## gaseous Al(vinyl)3, name: trivinylaluminium
binary-encounter-Bethe (BEB) theory on G0W0 levels//ωB97X-D3(BJ) results
remark: not checked against measurements
total electron-impact ionization cross section at 12 eV: 1.16 Å²
total electron-impact ionization cross section at 15 eV: 3.52 Å²
total electron-impact ionization cross section at 20 eV: 7.88 Å²
total electron-impact ionization cross section at 30 eV: 14.0 Å²
total electron-impact ionization cross section at 50 eV: 18.5 Å²
total electron-impact ionization cross section at 70 eV: 19.1 Å²

## gaseous InBr2I, name: dibromoiodoindium
binary-encounter-Bethe (BEB) theory on G0W0 levels//ωB97X-D3(BJ) results
remark: not checked against measurements
total electron-impact ionization cross section at 12 eV: 1.11 Å²
total electron-impact ionization cross section at 15 eV: 4.41 Å²
total electron-impact ionization cross section at 20 eV: 8.88 Å²
total electron-impact ionization cross section at 30 eV: 14.0 Å²
total electron-impact ionization cross section at 50 eV: 17.3 Å²
total electron-impact ionization cross section at 70 eV: 17.4 Å²

## gaseous HfCl4(C2H4), name: tetrachloro(ethylene)hafnium
binary-encounter-Bethe (BEB) theory on G0W0 levels//ωB97X-D3(BJ) results
remark: not checked against measurements
total electron-impact ionization cross section at 12 eV: 0.192 Å²
total electron-impact ionization cross section at 15 eV: 3.03 Å²
total electron-impact ionization cross section at 20 eV: 8.69 Å²
total electron-impact ionization cross section at 30 eV: 16.2 Å²
total electron-impact ionization cross section at 50 eV: 21.9 Å²
total electron-impact ionization cross section at 70 eV: 22.9 Å²

## gaseous SiH3(OEt), name: ethoxysilane
binary-encounter-Bethe (BEB) theory on G0W0 levels//ωB97X-D3(BJ) results
remark: not checked against measurements
total electron-impact ionization cross section at 12 eV: 0.118 Å²
total electron-impact ionization cross section at 15 eV: 1.14 Å²
total electron-impact ionization cross section at 20 eV: 3.76 Å²
total electron-impact ionization cross section at 30 eV: 7.73 Å²
total electron-impact ionization cross section at 50 eV: 10.9 Å²
total electron-impact ionization cross section at 70 eV: 11.6 Å²

## gaseous Se(CF3), name: (trifluoromethyl)selenium
binary-encounter-Bethe (BEB) theory on G0W0 levels//ωB97X-D3(BJ) results
remark: not checked against measurements
total electron-impact ionization cross section at 12 eV: 0.299 Å²
total electron-impact ionization cross section at 15 eV: 1.02 Å²
total electron-impact ionization cross section at 20 eV: 2.43 Å²
total electron-impact ionization cross section at 30 eV: 5.05 Å²
total electron-impact ionization cross section at 50 eV: 7.60 Å²
total electron-impact ionization cross section at 70 eV: 8.45 Å²

## gaseous IF4, name: iodine tetrafluoride
binary-encounter-Bethe (BEB) theory on G0W0 levels//ωB97X-D3(BJ) results
remark: not checked against measurements
total electron-impact ionization cross section at 12 eV: 0.0103 Å²
total electron-impact ionization cross section at 15 eV: 0.174 Å²
total electron-impact ionization cross section at 20 eV: 1.46 Å²
total electron-impact ionization cross section at 30 eV: 4.17 Å²
total electron-impact ionization cross section at 50 eV: 7.08 Å²
total electron-impact ionization cross section at 70 eV: 8.28 Å²

## gaseous GeMe4, name: tetramethylgermane
binary-encounter-Bethe (BEB) theory on G0W0 levels//ωB97X-D3(BJ) results
remark: not checked against measurements
total electron-impact ionization cross section at 12 eV: 0.594 Å²
total electron-impact ionization cross section at 15 eV: 2.25 Å²
total electron-impact ionization cross section at 20 eV: 6.39 Å²
total electron-impact ionization cross section at 30 eV: 12.0 Å²
total electron-impact ionization cross section at 50 eV: 16.2 Å²
total electron-impact ionization cross section at 70 eV: 16.8 Å²

## gaseous ZnCl2(NH3), name: amminedichlorozinc
binary-encounter-Bethe (BEB) theory on Hartree-Fock orbitals with an ωB97M-V threshold results
remark: not checked against measurements
total electron-impact ionization cross section at 12 eV: 0.385 Å²